First-principles data

ZnCd3O4 (space group Pm-3m) by PBE => density 7.479 g/cm³, mean distance to the nearest neighbour 2.348 Å, lattice constant a 4.697 Å, mean distance from the Zn site to its 6 nearest neighbours 2.348 Å
RbNaO₈I₂ (space group R3̄m) by PBEsol => computed smallest direct gap 2.234 eV
Sr₂HfRuO₆ (space group P4/mmm) by SevenNet-l3i5 (machine-learned potential) => lowest optical phonon at the zone centre (negative if imaginary) -122.3 cm⁻¹
RbO₄Cl (space group F4̄3m) by GW (G0W0@PBEsol) => computed smallest direct gap 8.543 eV
Hg2STe (space group P3m1), +1% biaxial strain in the (0001) plane by PET-OMat-S (machine-learned potential) => lowest optical phonon at the zone centre (negative if imaginary) 18.33 cm⁻¹
Sn2ZnCd3SSe5 (space group P3m1) by RPBE => hole mass (harmonic mean over directions) 1.101 m_e
Mg₆PAs₃ (space group R3̄m) by HSE03 => computed smallest direct gap 1.298 eV
HgZn₃S₂Se₂ (space group Amm2), +2% equibiaxial strain in (010) by PBEsol => electron effective mass 0.07 m_e
D022 TaGa₃, under an applied pressure of 6 GPa by PBE => change in volume -4.117 %
Al₂Cd (space group I4/mmm) by rev-vdW-DF2 => formation energy 0.11 eV/atom
TaNbWC₃ (space group P3m1) by MACE-MPA-0 (machine-learned potential) => volume 11.0 Å³/atom
manganese chloride (space group C2/m), uniaxially strained by -1% along [100] by rev-vdW-DF2 => largest spin moment on one atom 4.398 μB, energy relative to the unstrained cell 0.441 meV/atom, uniaxial stress, positive in tension -0.507 GPa